Computed values

| Formula | Symmetry | System | Method | Remark | Result |
|---|---|---|---|---|---|
| trigonal CaCdPt5Zn5 | P3m1, trigonal | - | GGA-PBE | - | density of states N(E) averaged over approximately EF ± 0.4 eV 0.416 states/eV per atom |
| monoclinic Ta3VC4 | P21/m, monoclinic | +1% (001) biaxial strain | GGA-PBE | - | density of states N(E) averaged over approximately EF ± 0.4 eV 0.384 states/eV per atom |
| monoclinic NbWTi2O8 | P2/m, monoclinic | - | TPSS | - | density of states N(E) averaged over approximately EF ± 0.4 eV 0.480 states/eV per atom |
| trigonal NbWTa2Se8 | P3m1, trigonal | at 6 GPa | GGA-PBE | - | density of states N(E) averaged over approximately EF ± 0.4 eV 0.520 states/eV per atom |
| orthorhombic Sn2WCrS8 | Pmm2, orthorhombic | - | GGA-PBEsol | doubtful: the cells may differ in a second way, such as a distortion that only some of them made, so their differences needn't come from the stated change | density of states N(E) averaged over approximately EF ± 0.4 eV 0.378 states/eV per atom |
| orthorhombic ZrW3Si4 | Cmc21, orthorhombic | cell parameters taken from ZrTi3Si4 | GGA-PBEsol | - | density of states N(E) averaged over approximately EF ± 0.4 eV 0.599 states/eV per atom |
| trigonal ZrSi3C2Ge2 | P3m1, trigonal | - | rev-vdW-DF2 | - | density of states N(E) averaged over approximately EF ± 0.4 eV 0.280 states/eV per atom |
| trigonal La2YTi3O9 | P-3m1, trigonal | - | GGA-PBE | - | density of states N(E) averaged over approximately EF ± 0.4 eV 0.425 states/eV per atom |
| monoclinic ordered NbAs0.25P0.75 | C2, monoclinic | - | r²SCAN | - | density of states N(E) averaged over approximately EF ± 0.4 eV 0.241 states/eV per atom |
| Gd2CoGa4Al4 | P4/mmm | +1.2% shear strain between [110] and [001] | GGA-PBE | - | density of states N(E) averaged over approximately EF ± 0.4 eV 0.420 states/eV per atom; near-EF spin polarization -18.99 %; largest single-site spin moment (m_max) 6.778 Bohr magnetons; strain energy per atom 0.464 meV per atom; shear stress component 0.680 GPa |
| monoclinic ordered TiSi0.625Ge0.375 | Pm, monoclinic | +1% (001) biaxial strain | SCAN | - | density of states N(E) averaged over approximately EF ± 0.4 eV 0.525 states/eV per atom |
| tetragonal Sr3V2O5Br2 | I4/mmm, tetragonal | - | GGA-PBEsol | - | density of states N(E) averaged over approximately EF ± 0.4 eV 0.415 states/eV per atom; near-EF spin polarization 84.96 %; largest single-site spin moment (m_max) 1.759 Bohr magnetons |
| orthorhombic SnZrGe2Se8 | Pmm2, orthorhombic | at 4 GPa | r²SCAN+rVV10 | - | density of states N(E) averaged over approximately EF ± 0.4 eV 0.387 states/eV per atom |
| Ti4Ni4GeSi3 | Pm | at 16 GPa | r²SCAN | - | density of states N(E) averaged over approximately EF ± 0.4 eV 0.406 states/eV per atom |
| monoclinic CoAuSe4 | P21/c, monoclinic | +2% biaxial strain parallel to (001), zero out-of-plane strain | DFT-LDA | - | density of states N(E) averaged over approximately EF ± 0.4 eV 0.577 states/eV per atom |
| TiTaO4 | Pmn21 | - | DFT-LDA | - | density of states N(E) averaged over approximately EF ± 0.4 eV 0.513 states/eV per atom; near-EF spin polarization 12.90 %; largest single-site spin moment (m_max) 0.147 Bohr magnetons |
| orthorhombic HfTiV2O8 | Imm2, orthorhombic | +1.6% biaxial strain parallel to (001), zero out-of-plane strain | PBE+rVV10L | - | density of states N(E) averaged over approximately EF ± 0.4 eV 0.336 states/eV per atom; near-EF spin polarization 90.24 %; largest single-site spin moment (m_max) 1.034 Bohr magnetons |
| tetragonal PdSe | P42/m, tetragonal | -3.6% axial strain along [110] at fixed cross-section | GGA-PBEsol | - | density of states N(E) averaged over approximately EF ± 0.4 eV 0.210 states/eV per atom; strain energy per atom 12.23 meV per atom; uniaxial stress (tension positive) -5.609 GPa |
| tetragonal Fe13Co3 | P4/mmm, tetragonal | - | GGA-PBE | - | density of states N(E) averaged over approximately EF ± 0.4 eV 0.762 states/eV per atom; near-EF spin polarization 12.50 %; largest single-site spin moment (m_max) 2.494 Bohr magnetons |
| delta-MoN | P63mc, hexagonal | -0.5% (0001) biaxial strain | DFT-LDA | - | density of states N(E) averaged over approximately EF ± 0.4 eV 0.413 states/eV per atom |
| Ta2N2PF | Pc | - | rev-vdW-DF2 | - | density of states N(E) averaged over approximately EF ± 0.4 eV 0.292 states/eV per atom |
| hexagonal ordered Ta0.5Nb0.5C | P-6, hexagonal | +2.4% biaxial strain parallel to (0001), zero out-of-plane strain | GGA-PBEsol | - | density of states N(E) averaged over approximately EF ± 0.4 eV 0.550 states/eV per atom; strain energy per atom 21.29 meV per atom; average in-plane normal stress (+ tensile, − compressive) 11.20 GPa |
| orthorhombic Hf2WTiO8 | Cmm2, orthorhombic | -1.2% uniaxial deformation along [001] | optB88-vdW | - | density of states N(E) averaged over approximately EF ± 0.4 eV 0.352 states/eV per atom; near-EF spin polarization 54.46 %; largest single-site spin moment (m_max) 1.023 Bohr magnetons |
| monoclinic NbTi2VS8 | P2/m, monoclinic | - | GGA-PBE | - | density of states N(E) averaged over approximately EF ± 0.4 eV 0.456 states/eV per atom; near-EF spin polarization 33.48 %; largest single-site spin moment (m_max) 1.061 Bohr magnetons |
| TaWB4 | P-6m2 | on the lattice of ZrWB4 | GGA-PBE | - | density of states N(E) averaged over approximately EF ± 0.4 eV 0.263 states/eV per atom |
| hexagonal Ga3V3As8 | P-6, hexagonal | - | GGA-PBEsol | - | density of states N(E) averaged over approximately EF ± 0.4 eV 0.493 states/eV per atom; near-EF spin polarization 16.67 %; largest single-site spin moment (m_max) 0.263 Bohr magnetons |
| monoclinic IrPt3Ni4Si8 | Pm, monoclinic | +0.8% uniaxial deformation along [100] | SCAN | - | density of states N(E) averaged over approximately EF ± 0.4 eV 0.259 states/eV per atom |
| cubic CsOs2O6 | Fd-3m, cubic | - | GGA-PBE | - | density of states N(E) averaged over approximately EF ± 0.4 eV 0.649 states/eV per atom |
| tetragonal Cr3P | I-4, tetragonal | +1.5% biaxial strain parallel to (001), zero out-of-plane strain | DFT-LDA | doubtful: the average over energy may be far from the value at the Fermi level itself, and can even change the other way | density of states N(E) averaged over approximately EF ± 0.4 eV 1.052 states/eV per atom |
| Ti3Pd4NiSi8 | Pm | - | LAK | - | density of states N(E) averaged over approximately EF ± 0.4 eV 0.377 states/eV per atom |
| WNiSi | Amm2 | - | GGA-PBEsol | - | density of states N(E) averaged over approximately EF ± 0.4 eV 0.612 states/eV per atom |
| monoclinic TiMo3S4Se4 | Pm, monoclinic | - | vdW-DF-cx | - | density of states N(E) averaged over approximately EF ± 0.4 eV 0.295 states/eV per atom |